Calculated properties

We ran rev-vdW-DF2//r2SCAN+rVV10 on the reaction MoO2Br2 → MoO2Br* + Br* at a full inhibitor layer of acetic acid (bound by AcOH → C2H3O* + O* + ½ H2; 3.9 per nm²), less one molecule per cell, on clean molybdenum (110) surface (simulation cell cross-section 1.54 nm²) (remark: not checked against measurements) and found that its reaction energy (from the separated reactants to the adsorbed products) is -2.92 eV.
We ran RPBE//rev-vdW-DF2 on the reaction CH3C(C)C(C)CH* → CH2C(C)C(C)CH* + H* on Ru(10-11) (remark: not checked against measurements) and found that its reaction energy (each species adsorbed separately) is -0.04 eV.